Simulation summary

Formula, Case, Functional, SiCl3 restoring force (t = 12.5 fs) [eV/Å], SiCl3 restoring force (t = 24.04 fs) [eV/Å], SiCl3 restoring force (t = 36.37 fs) [eV/Å], SiCl3 restoring force (t = 52.99 fs) [eV/Å], SiCl3 restoring force (t = 72.79 fs) [eV/Å], SiCl3 restoring force (t = 111.79 fs) [eV/Å]
"α-quartz SiO2(0001) with 9.7 geminal silanols per nm², then modified (OH replaced by Cl: 9.7 per nm²)", "recoil ejection of SiCl3 from the surface, kick along the outward normal to the group SiCl3 as a whole, which has 1 Si-O bond to the surface and whose Si lies 1.94 Å below the highest atom, 1.44 nm² cell at 0 K, one trajectory after a recoil of 15.58 eV", r²SCAN molecular dynamics, 4.66, 5.88, 6.35, 5.65, 5.35, 4.11